According to HSE06, a normal As–As bond plus 2 extra F atoms near the interface of Al2O3 with As-terminated In0.5Ga0.5As(001) (1.2 Å into In0.5Ga0.5As from its As-terminated (001) underside, which forms interface 2 with Al2O3) (remark: one site in one model; the passivant doesn't stay bonded at the defect) has a net spin moment of the cell at charge -1 of 1 Bohr magnetons and a highest Hirshfeld atomic spin density, on As, q = -1 of 0.74 Bohr magnetons.